DFT results

Task: estimate the r²SCAN-L result for zinc at the platinum position (Zn_Pt) (next to 6 Pt and 6 Sc) in orthorhombic ScPt₂ [Fddd, #70] (1 in 16).
Answer: density of electronic states g(E) within roughly 0.4 eV on either side of the Fermi level 0.279 states/eV per atom

Q: What does r²SCAN+rVV10 give for a (100)-oriented surface of tetragonal YCo₂Ge₂ [I4/mmm, #139] (5.8 Å film)?
A: The WF is 4.23 eV.